Calculated properties

| crystal | space group | method | bulk modulus (K) [GPa] |
|---|---|---|---|
| triclinic La<sub>8</sub>Cu<sub>3</sub>O<sub>16</sub> | P1, No. 1 | r²SCAN | 144 |
| Ba2CuOsO6 | I4/mmm | r²SCAN | 119 |
| monoclinic K<sub>2</sub>ZrTe<sub>3</sub> | P2<sub>1</sub>/c, No. 14 | r2SCAN+rVV10 | 16.1 |
| monoclinic SrNiHfS<sub>3</sub> | P2<sub>1</sub>/m, No. 11 | r²SCAN | 75.7 |